Simulation summary

Formula; Symmetry; Case; Functional; d(Ga–As) of the most stretched bond at tensile strain ε = 12.5% [Å]; d(Ga–As) of the most stretched bond at tensile strain ε = 15% [Å]; d(Ga–As) of the most stretched bond at tensile strain ε = 17.5% [Å]; d(Ga–As) of the most stretched bond at tensile strain ε = 20% [Å]; d(Ga–As) of the most stretched bond at tensile strain ε = 22.5% [Å]
gallium arsenide; No. 216; pulled along [111] under a steady isostatic pressure of 4 GPa, otherwise free to deform, stress and strain zeroed after pressurization; r2SCAN; 2.642; 2.713; 2.798; 2.896; 3.016